Ga1 Nb2 Zr1 [#63] by DFT (r2SCAN) → theoretical band gap 0.00 eV
O9 Sr1 V3 [#20] by hybrid DFT (HSE06) → theoretical band gap 1.55 eV
Ag1 Ce1 Cl8 Na2 [#2] by hybrid DFT (HSE06) → theoretical band gap 1.60 eV
Ca2Bi2O5 [P21/c] by hybrid DFT (HSE06) → theoretical band gap 2.89 eV
Cd1 Cs3 I4 N1 O3 [#62] by hybrid DFT (HSE06) → theoretical band gap 4.23 eV
CH3NH3SnI3 [#6] by hybrid DFT (HSE06) → theoretical band gap 0.79 eV
Ba1 Cu1 La1 S3 [#62] by hybrid DFT (HSE06) → theoretical band gap 1.92 eV
Ba1 P2 Sn1 [#122] by hybrid DFT (HSE06) → theoretical band gap 1.42 eV